a short-circuited W(110)/Hf0.5Zr0.5O2(001)/W(110) capacitor with a polar Pca2_1 film (8 cation planes thick, ordered alloy, bcc W strained to fit the film, single domain, polarization counted from cubic fluorite, with Si in place of all the outermost cations at its top interface, polarized away from the top interface) was studied in r²SCAN+rVV10 (remark: not checked against measurements; an interface reacted), where its out-of-plane electric field in the film (negative if it opposes the polarization) equals 1.7 MV/cm. a 6-layer stack of H-MoTe2 in AbA BcB CaC AbA BcB CaC stacking (sites lettered from the bottom, anions in capitals) was studied in LDA (remark: not checked against measurements), where its lattice constant (fixed at the lone layer's) equals 3.465 Å, its electrostatic potential step (vacuum above minus below) equals -346.4 mV and its out-of-plane 2D polarization (positive upward) equals -3.067 pC/m. Within DLPNO-CCSD(T)/CBS//B3LYP-D4 plus ωB97M-V/SMD solvation, the aqueous-phase oxidation of GeH2(SiH3)-SiH3 (a cluster representing SiGe) at the Ge-Si bond by the HO2⁻ ion (1 further explicit water, etchant at 1 mol/L, multistep oxidation) (remark: this method missed its lab check; the change with temperature is unreliable; with so few waters the separated reactants lie too high, so the etchant seems too reactive; ωB97M-V's barriers for Ge and SiGe are far above those from measured etch rates) is found to have a log10 of the Eyring rate per bond in s⁻¹ (80 °C, 1 mol/L of etchant) of 7.0. Within PBE0-D3(BJ) on r²SCAN+rVV10 geometries, one CO molecule in amorphous SiBCN containing 8 atomic percent hydrogen (modeled as Si28B24N54C8H10) (at one cell's bottleneck, in a ring of 8 Si, 3 B and 11 N atoms, centred 2 Å from the nearest atom of the undisturbed glass, closest contact O to H 2.20 Å) (remark: not checked against measurements; the glass is a bond-switching model; for the intact gas, which may also react with the glass) is found to have a barrier to permeation (highest point of the easiest path through the glass, relative to the free gas) of 0.92 eV. gaseous InMe(iBu) (name: isobutyl(methyl)indium) was studied in ωB97M-V without VV10//ωB97X-D3(BJ), where its dipole moment equals 0.63 D. the gas-phase reaction SbH2(SiMe3) → SbH2 + SiMe3 was studied in a collision-limit estimate on CCSD(T)//PBE0-D3(BJ) (remark: not checked against measurements), where its log10 of an upper bound on the high-pressure rate constant in s⁻¹ (200 °C) equals -10.3, its log10 of an upper bound on the high-pressure rate constant in s⁻¹ (300 °C) equals -5.4 and its log10 of an upper bound on the high-pressure rate constant in s⁻¹ (400 °C) equals -2.0. interstitial H near the interface of HfO2 on In-terminated InP(001) (0.1 Å into the amorphous HfO2 from interface 2, the lower cation-terminated (001) face of InP against HfO2, bonded to 1 O at charge +1, bonded to 1 O at charge -1, Fermi level at the VBM of InP, against H2 molecules) was studied in HISS (remark: one site in one model; not checked against measurements), where its formation energy (charge +1) equals -1.75 eV. H_i in a-InGaZnO4 (quench rate 3 K/ps) (mean over O sites bonded to 2 Ga + 2 Zn) was studied in r²SCAN (remark: a learned potential made the glass; not checked against measurements), where its energy relative to the average O site (charge +1) equals 0.22 eV.